First-principles data

At the HSE06 level, InAlO3 [P63/mmc] (on the lattice of InGaO3) shows a calculated energy gap of 3.24 eV. According to HSE06@PBE, a 2D form of In2SeS (+2.4% biaxial strain in its plane) has a calculated energy gap of 2.10 eV.